According to r2SCAN+rVV10//rev-vdW-DF2, N2H4* → 2 NH2* on Cp-precovered Ir(111) (1.9 Cp/nm²) (simulation cell of 1.61 nm² in the surface plane) (remark: the same calculation in rev-vdW-DF2 missed its lab check on clean surfaces' barriers; the layer has a lower arrangement that the search missed) has an activation energy from the adsorbed reactant of 0.42 eV.
At the r2SCAN+rVV10//rev-vdW-DF2 level, the reaction HCOOH* → COOH* + H* on Rh(111) precovered with 3.0 CH2CHCH2 per nm² (1.01 nm² cell) (remark: the same calculation in rev-vdW-DF2 missed its lab check on clean surfaces' barriers; the slab's lower magnetic state isn't used) shows an activation energy from the adsorbed reactant of 0.27 eV.
According to optB88-vdW//rev-vdW-DF2, the reaction Ru(hfac)2(CO)2* → Ru(hfac)(CO)2* + hfac* on Ru(0001) precovered with 3.8 NH per nm² (1.59 nm² cell, hfac: hexafluoroacetylacetonate) (remark: the same calculation in rev-vdW-DF2 missed its lab check on clean surfaces' barriers; DFT didn't follow the whole path) has an activation energy from the adsorbed reactant of 0.73 eV.
At the RPBE//rev-vdW-DF2 level, the reaction Ni(iPr-dad)2* → Ni(iPr-dad)* + iPr-dad* on Ni/Si-terminated NiSi(111) precovered with 3.9 CH3 per nm² (1.54 nm² cell, iPr-dad: 1,4-diisopropyl-1,4-diazabutadiene) (remark: DFT didn't follow the whole path; the reactant is unbound in this method, so this means little) shows an activation energy from the adsorbed reactant of 2.95 eV.
According to RPBE//rev-vdW-DF2, the H elimination step Mo(N(CH3)2)4(ad) → Mo(CH3NCH2)(N(CH3)2)3(ad) + H(ad) on Al-modified Mo(110) (14.3 Al adatoms/nm²) (simulation cell of 1.75 nm² in the surface plane) (remark: the barrier may be too high, as the path starts above the reactants' lowest state) has an activation energy from the adsorbed reactant of 1.31 eV and a transition-state level on the energy profile, with the gas-phase reactant as zero of 1.12 eV.
At the r2SCAN+rVV10//rev-vdW-DF2 level, the bond-breaking step that turns adsorbed CH3N into adsorbed CH2N plus hydrogen adatom on Al/Ru-terminated RuAl(110) (remark: the same calculation in rev-vdW-DF2 missed its lab check; the slab's lower magnetic state isn't used) shows an activation energy from the adsorbed reactant of 0.29 eV.
At the optB88-vdW//rev-vdW-DF2 level, the reaction PH3* → PH2* + H* on Mo/Si-terminated tetragonal MoSi2(110) (remark: the same calculation in rev-vdW-DF2 missed its lab check) shows an activation energy from the adsorbed reactant of 0.84 eV and a transition-state level on the energy profile, with the gas-phase reactant as zero of -0.68 eV.
At the RPBE//rev-vdW-DF2 level, the reaction TiCpCl* → TiCl* + (Cp)* on Si/Ti-terminated C54-TiSi2(131) (axes a < b < c) (remark: the saddle has no imaginary mode on a rigid slab; the surface itself rearranges; DFT didn't follow the whole path) shows an activation energy from the adsorbed reactant of 1.52 eV.